DFT results

GAM predicts that the (010) NbHf3CN2 surface (Imm2) (4.5 Å film) has a work function φ of 2.91 eV.
r²SCAN predicts that a (111) slab of intermetallic Rh3Ga (about 13 Å thick, with Pt for the outermost Ga) has a work function φ of 5.27 eV.
r²SCAN gives the (11-20) face of scandium tin nitride Sc2SnN (P6_3/mmc) (6.5 Å film) a work function φ of 3.23 eV.
r²SCAN gives the (11-20) surface of Sc4ZnC2Bi (P-6m2) (5.0 Å film) a work function φ of 3.40 eV.
HSE06 gives the (10-10) surface of Li2NbF6 (P-31m) (4.3 Å film) (remark: doubtful: a missing or small moment may come from starting with too little spin, or none) a work function φ of 3.03 eV.
HISS gives a (110) slab of intermetallic RuIr8 (about 12 Å thick ({100} on the underlying cubic axes), with Au for the outermost Ir) a work function φ of 5.10 eV.
r²SCAN gives the (10-11) intermetallic LaY4Al2 surface (R-3m) (9.0 Å film) a work function φ of 2.75 eV.
PBEsol gives the (001) intermetallic Fe2Pt2Ni5 surface (C2/m) (6.2 Å film) a work function φ of 5.23 eV.
PBEsol predicts that a (001) slab of intermetallic LaZn2In (about 8 Å thick (on the ordered crystal's own axes), with Al for the outermost In) has a work function φ of 3.30 eV.
PBEsol gives the (10-10) surface of Zr6CuTe2 (P-62m) (13.1 Å film) a work function φ of 3.65 eV.
GAM predicts that a (100) slab of intermetallic BaPt2Zn4 (about 8 Å thick (on the ordered crystal's own axes), with Mg for the outermost Zn) has a work function φ of 3.33 eV.
PBEsol gives the (100) intermetallic Ru3Ir surface (Pmmn) (4.3 Å film) a work function φ of 5.17 eV.